## HfTi5N5 in Cm, (131) facet
DFT (r2SCAN) results
surface energy: 1.64 J/m2

## CdGeO3 in C2/c
hybrid DFT (HSE06) results
calculated band gap: 3.32 eV

## Tm5Pt3 in P63/mcm
DFT (r2SCAN) results
remark: 4f levels left out
calculated band gap: 0.00 eV

## beta-NaVO3 in Pnma, (100) facet
r²SCAN+rVV10 results
surface energy: 0.41 J/m2

## BaGa2I6 in R3
hybrid DFT (HSE06) results
calculated band gap: 3.46 eV

## Mn13Ge2 in C2/m
DFT (r2SCAN) results
bulk modulus: 82 GPa

## La4Pd3GeSb8 in P-42m, no spin
r²SCAN+rVV10 results
density: 7.83 g/cm³
cohesive energy: 4.45 eV/atom
states at Fermi level: 0.339 per eV per atom

## Zr5N6 in C2/m
r²SCAN+rVV10 results
energy of formation: -1.90 eV/atom

## BaNd2CoO5 in Immm, (013) surface
r²SCAN+U results
adsorption energy of H on an anion: 0.09 eV

## SmPtAs in P6_3/mmc, (10-14) facet
the study of adsorption in HSE06+D4 (starting from r²SCAN's structures) results
adsorption energy of H by HSE06+D4: -1.05 eV
adsorption energy of S by HSE06+D4: -2.32 eV
adsorption energy of H less that of S by HSE06+D4: 1.27 eV

## V3Pd5 in Pbam
DFT (r2SCAN) results
net moment: 0.00 μB/atom

## LiCdGe in P2_1/c, (10-2) facet
DFT (r2SCAN) results
ionization energy: 3.66 eV